Q: What does DFT-r2SCAN give for C<sub>2</sub>TiW(10-10) (P6<sub>3</sub>/mmc)?
A: The work function Φ is 4.16 eV.

Task: estimate the an independent-particle absorption spectrum (r²SCAN, shifted to HSE06's gap) result for F<sub>2</sub>Si (Cmcm).
Answer: theoretical energy of the absorption threshold above the fundamental gap 0.01 eV, 589 nm birefringence 0.842 and index of refraction at 589 nm 1.76

Task: estimate the DFT-r2SCAN result for C<sub>6</sub>HfTa<sub>11</sub> (P31m).
Answer: elastic shear modulus 156 GPa and modulus of elasticity 391 GPa

Q: What does DFT-r2SCAN give for MnGeO4 (Cmmm)?
A: The V/N is 9.3 Å^3/atom.